Computed values

compound; symmetry; system; functional; remark; result
cadmium telluride (CdTe); F-43m, #216; V_Te-mediated As_Te diffusion, zinc-blende, charge state +1; HSE06; -; "migration barrier (in all three dimensions) 1.66 eV; top of the highest hop in which the guest moves 1.66 eV"
MgBeSe2; I-42d, #122; self-trapped hole; r2SCAN; no self-trapped carrier was found; trapping energy 0.00 eV
wurtzite gallium nitride; P6_3mc, #186; complex formed by Ca on the Ga site and a Ga vacancy; HSE06; "the host may rearrange around Ca_Ga–v_Ga(0); the host may rearrange around Ca_Ga–v_Ga(-1); Ca_Ga–v_Ga can rearrange into a lower defect"; "transition level above valence band (0/-1) 1.73 eV; transition level below conduction band (0/-1) 1.46 eV"
tantalum(V) nitride (Ta3N5); Cmcm, #63; Fe on the Ta site, at (0, 0.13, 0.56), Wyckoff 8f, μi from equilibrium with the crystal's decomposition phases; r2SCAN with HSE06 band edges; further charges may be stable; formation energy with Fermi level at valence band top (charge -3) 8.44 eV